DFT results

| compound | system | theory | remark | bond length F-N [Å] | bond length F-Hf (to the surface) [Å] | height above the adsorbate-free surface's top heavy atom [Å] |
|---|---|---|---|---|---|---|
| clean monoclinic HfO2(001) surface | F atom (bonded to N, and to Hf of the surface) of intact adsorbed NF3, coverage 0.95 per nm² | r2SCAN+rVV10 | the surface is metastable, as it has a lower form; at best metastable, as a reacted form is lower | 1.53 | 2.41 | 1.0 |